| compound | case | theory | remark | quadrupolar coupling C_Q(²H) [MHz] | electric field gradient asymmetry parameter |
|---|---|---|---|---|---|
| amorphous InGaZnO4 | H atom (neighbours Zn at 1.60 Å (which has 3 O), In at 1.90 Å (5 O); nearest O at 2.59 and 2.61 Å) at an O vacancy holding two H (charge 0; as two H on metals; the missing O was bonded to 3 In and 1 Zn; nearest metals Zn at 1.9 Å, In at 2.2 Å, In at 2.2 Å, In at 2.3 Å and Zn at 3.0 Å) | LAK on r²SCAN geometries | such values missed their lab check, which had only other elements; a learned potential made the glass | 0.075 | 0.30 |
| In-Ga-Zn oxide (amorphous, 2:1:1 metal atomic ratio) | H atom (of a hydroxyl; nearest O at 1.018 and 1.49 Å; its O has Ga at 1.84 Å (which has 4 O), In at 2.12 Å (5 O)) at interstitial H (charge -1; as a hydroxyl; nearest metals Ga at 2.4 Å, Zn at 2.5 Å, In at 2.6 Å, Zn at 2.7 Å and Ga at 3.1 Å) | r2SCAN | such values missed their lab check, which had only other elements; a learned potential made the glass; metals trap two of the electrons, and in HSE06 such forms are almost never as stable as charge +1; includes a lasting rearrangement of the glass | 0.152 | 0.13 |
| In-Ga-Zn oxide (amorphous, 3:1:1 metal atomic ratio) | H atom (neighbours In at 1.85 Å (which has 4 O), In at 1.87 Å (4 O); nearest O at 2.94 and 2.96 Å) at an O vacancy holding two H (charge 0; as two H on metals; the missing O was bonded to 3 In; nearest metals In at 2.0 Å, In at 2.2 Å, In at 2.5 Å, Zn at 2.6 Å and In at 3.6 Å) | HSE06 on r²SCAN geometries | such values missed their lab check, which had only other elements; a learned potential made the glass | 0.063 | 0.32 |
| Ga-Zn-O in the amorphous phase (Ga:Zn at. ratio 1:5) | H atom (of a hydroxyl; nearest O at 0.979 and 1.99 Å; its O has Ga at 1.93 Å (which has 4 O), Zn at 2.12 Å (4 O), Zn at 2.37 Å (3 O)) at interstitial H (charge -1; as a hydroxyl; nearest metals Zn at 2.3 Å, Zn at 2.4 Å, Ga at 2.5 Å, Zn at 2.5 Å and Zn at 2.6 Å) | r2SCAN | such values missed their lab check, which had only other elements; a learned potential made the glass; it may ionize in a larger cell; metals trap two of the electrons, and in HSE06 such forms are almost never as stable as charge +1; includes a lasting rearrangement of the glass | 0.250 | 0.02 |
| Ga-Zn-O in the amorphous phase (Ga:Zn at. ratio 1:1) | H atom (of a hydroxyl; nearest O at 0.997 and 1.69 Å; its O has Ga at 1.83 Å (which has 4 O), Zn at 2.03 Å (4 O)) at interstitial H (charge -1; as a hydroxyl; nearest metals Zn at 2.3 Å, Ga at 2.3 Å, Ga at 2.5 Å, Ga at 3.2 Å and Zn at 3.3 Å) | r2SCAN | such values missed their lab check, which had only other elements; a learned potential made the glass; it may ionize in a larger cell; metals trap two of the electrons, and in HSE06 such forms are almost never as stable as charge +1; includes a lasting rearrangement of the glass | 0.199 | 0.17 |
| In-Ga-O in the amorphous phase (In:Ga at. ratio 1:1) | H atom (of a hydroxyl; nearest O at 1.013 and 1.54 Å; its O has Ga at 1.92 Å (which has 5 O), In at 2.21 Å (4 O), In at 2.65 Å (7 O)) at interstitial H (charge -1; as a hydroxyl; nearest metals Ga at 2.3 Å, In at 2.5 Å, In at 2.7 Å, In at 2.7 Å and In at 2.9 Å) | r2SCAN | such values missed their lab check, which had only other elements; a learned potential made the glass; metals trap two of the electrons, and in HSE06 such forms are almost never as stable as charge +1 | 0.159 | 0.11 |
| Ga-Zn-O in the amorphous phase (Ga:Zn at. ratio 1:2) | H atom (of a hydroxyl; nearest O at 0.970 and 2.29 Å; its O has Zn at 2.00 Å (which has 4 O), Zn at 2.06 Å (4 O), Zn at 2.08 Å (4 O)) at interstitial H (charge -1; as a hydroxyl; nearest metals Zn at 2.4 Å, Ga at 2.5 Å, Zn at 2.5 Å, Zn at 2.5 Å and Ga at 3.0 Å) | LAK on r²SCAN geometries | such values missed their lab check, which had only other elements; a learned potential made the glass; metals trap two of the electrons, and in HSE06 such forms are almost never as stable as charge +1 | 0.287 | 0.04 |
| amorphous In-Zn oxide (In:Zn = 5:1) | H atom (of a hydroxyl; nearest O at 1.008 and 1.67 Å; its O has In at 2.19 Å (which has 5 O), In at 2.24 Å (6 O), In at 2.32 Å (3 O)) at interstitial H (charge -1; as a hydroxyl; nearest metals In at 2.4 Å, In at 2.6 Å, In at 2.6 Å, In at 2.9 Å and In at 3.0 Å) | LAK on r²SCAN geometries | such values missed their lab check, which had only other elements; a learned potential made the glass; it may ionize in a larger cell; metals trap two of the electrons, and in HSE06 such forms are almost never as stable as charge +1; includes a lasting rearrangement of the glass | 0.174 | 0.13 |